Calculated properties

With PBEsol, we obtain for Au3In in Pmmn (+2.4% uniaxial strain along [100]) a distance from In to its farthest first-shell neighbor of 2.961 Å and an average transverse strain of -1.020 %.

With PBEsol, we obtain for ordered In0.25Ga0.5Al0.25Sb in Cm (under 6 GPa) a distance from In to its farthest first-shell neighbor of 2.721 Å and a relative volume change of -9.251 %.

Calculations on ordered In0.25Ga0.375Al0.375N in Cm (uniaxial strain ε = +1% along [001]) with PBE yield a distance from In to its farthest first-shell neighbor of 2.159 Å and an average transverse strain of -0.260 %.

With PBE+D3(BJ), we obtain for In2GaSe2S in Cm (+1.6% (100) biaxial strain) a distance from In to its farthest first-shell neighbor of 2.772 Å and a perpendicular strain ε⊥ along the (100) normal of -1.006 %.

With r2SCAN, we obtain for In2GaYN4 in Pm (+2% uniaxial strain along [001]) a distance from In to its farthest first-shell neighbor of 2.189 Å and an average transverse strain of -0.764 %.

Calculations on ordered In0.25Ga0.75Sb in Amm2 (under 1 GPa) with r2SCAN yield a distance from In to its farthest first-shell neighbor of 2.773 Å and a relative volume change of -1.981 %.

With PBEsol, we obtain for In3GaAl2Sb6 in Cm (+2.4% uniaxial strain along [100]) a distance from In to its farthest first-shell neighbor of 2.852 Å and an average transverse strain of -0.528 %.

Calculations on YSc2InN4 in Pmm2 (+1.6% (001) biaxial strain) with PBE yield a distance from In to its farthest first-shell neighbor of 2.438 Å and a perpendicular strain ε⊥ along the (001) normal of -0.807 %.

With PBEsol, we obtain for ordered In0.5Ga0.5Sb in Cm (-1.2% (100) biaxial strain) a distance from In to its farthest first-shell neighbor of 2.823 Å and a perpendicular strain ε⊥ along the (100) normal of 0.681 %.

With PBE, we obtain for InNbS4 in Cmmm a distance from In to its farthest first-shell neighbor of 2.525 Å.

Calculations on InAuO in Cmme (under 3 GPa) with r2SCAN yield a distance from In to its farthest first-shell neighbor of 2.303 Å and a relative volume change of -6.404 %.

Calculations on InSnO3Br in Pmmm (+0.8% (001) biaxial strain) with PBEsol yield a distance from In to its farthest first-shell neighbor of 2.000 Å and a perpendicular strain ε⊥ along the (001) normal of -0.222 %.

With PBEsol, we obtain for ordered CdIn0.5Al1.5O4 in Cm (+3% (001) biaxial strain) a distance from In to its farthest first-shell neighbor of 2.245 Å and a perpendicular strain ε⊥ along the (001) normal of -3.165 %.

With r2SCAN, we obtain for ordered In0.5Al0.5N in Cm (+1.2% (100) biaxial strain) a distance from In to its farthest first-shell neighbor of 2.206 Å and a perpendicular strain ε⊥ along the (100) normal of -0.812 %.

With PBEsol, we obtain for ordered In0.2Ga0.4Al0.4N in Cm (uniaxial strain ε = +0.8% along [001]) a distance from In to its farthest first-shell neighbor of 2.143 Å and an average transverse strain of -0.284 %.

Calculations on InGaNAs in Pm (-0.5% (001) biaxial strain) with PBE yield a distance from In to its farthest first-shell neighbor of 2.472 Å and a perpendicular strain ε⊥ along the (001) normal of 0.288 %.

With PBEsol, we obtain for ordered Sc0.5In0.5N in Cm (uniaxial strain ε = -1.2% along [100]) a distance from In to its farthest first-shell neighbor of 2.341 Å and an average transverse strain of 0.357 %.

With PBE, we obtain for ordered ScIn0.5Ga0.5O3 in Cm (uniaxial strain ε = +1.5% along [010]) a distance from In to its farthest first-shell neighbor of 2.306 Å and an average transverse strain of 0.045 %.

With PBE, we obtain for In3AlAs4 in Cm (+1% uniaxial strain along [100]) a distance from In to its farthest first-shell neighbor of 2.704 Å and an average transverse strain of -0.224 %.

With PBEsol, we obtain for YSc4In3N8 in Pm (-1% (001) biaxial strain) a distance from In to its farthest first-shell neighbor of 2.381 Å and a perpendicular strain ε⊥ along the (001) normal of 0.542 %.

Calculations on In4Ga2P5As in Pm (-1% (100) biaxial strain) with PBE yield a distance from In to its farthest first-shell neighbor of 2.658 Å and a perpendicular strain ε⊥ along the (100) normal of 0.973 %.

Calculations on In4BrClI2 in Cm (at 1.5 GPa) with PBEsol yield a distance from In to its farthest first-shell neighbor of 3.642 Å and a relative volume change of -5.865 %.

Calculations on In2B3N5 in Fmm2 (under 0.5 GPa) with rev-vdW-DF2 yield a distance from In to its farthest first-shell neighbor of 2.062 Å and a relative volume change of -1.171 %.

With r2SCAN, we obtain for CuIn5S4Se4 in Cmm2 (uniaxial strain ε = -3% along [010]) a distance from In to its farthest first-shell neighbor of 2.645 Å and an average transverse strain of 0.727 %.